## Nb$_3$HfSi$_2$Ge$_2$ (space group Pm)
r²SCAN results
formation energy per atom: -0.54 eV/atom

## Sr$_3$Mg$_2$Ag$_2$Bi$_4$ intermetallic (space group P$\bar{3}$m1), (0001) plane strained biaxially by -1.2%
HSE06 results
calculated energy gap: 0.17 eV

## Mg$_2$Y$_3$Sn intermetallic (space group P$\bar{3}$m1)
PET-OMat-S (machine-learned potential) results
formation energy per atom: -0.35 eV/atom

## Mg$_4$ZnCdS$_6$ (magnesium zinc cadmium sulfide) (space group C2)
HSE06 results
formation energy per atom: -1.23 eV/atom

## Sr$_2$CuAuO$_4$ (strontium copper gold oxide) (space group C2/m)
HSE06 results
remark: doubtful: two programs disagree under PBEsol
electron effective mass m*: 1.31 m_e

## MgScAl$_6$ intermetallic (space group P4/mmm)
r²SCAN results
incompressibility: 85 GPa

## TiNi$_4$Al$_5$ intermetallic (space group P4/mmm), (001) plane strained biaxially by -2%
PBEsol results
N(E) within ~0.2 eV of E$_F$: 0.508 states/eV per atom
strain energy per atom: 6.634 meV per atom
average in-plane normal stress (+ tensile, − compressive): -3.574 GPa

## TiCo intermetallic (space group Pm$\bar{3}$m), (110) plane strained biaxially by -1%
r²SCAN results
net magnetization: 0.45 Bohr magnetons per atom

## HfTi5C4 (space group P3m1)
HSE06 results
remark: without LO-TO splitting
highest Γ-point phonon frequency: 680 cm⁻¹

## AgIn$_4$ intermetallic (space group I4$_1$/a)
PET-OMat-S (machine-learned potential) results
V/N: 25.7 Å³/atom

## Ni$_3$Cd intermetallic (space group Pmm2)
r²SCAN results
remark: doubtful
orbital magnetic moment of the most magnetic element: 0.050 Bohr magnetons

## CuZrF$_6$ (copper zirconium fluoride) (space group P$\bar{3}$1c)
SevenNet-l3i5 (machine-learned potential) results
remark: without LO-TO splitting
highest Γ-point phonon frequency: 591 cm⁻¹